Within LAK on r²SCAN geometries, a Zn atom (bonded to 5 O; 3.39 Å from the defect) at an O vacancy (charge +2; the missing O was bonded to 2 Ga and 1 Zn; nearest metals Ga at 2.3 Å, Zn at 2.6 Å, Ga at 3.0 Å, Ga at 3.4 Å and Zn at 3.4 Å) in amorphous InGaZnO4 (remark: such values missed their lab check; a learned potential made the glass) is found to have a QCC C_Q for Zn-67 of -17.4 MHz.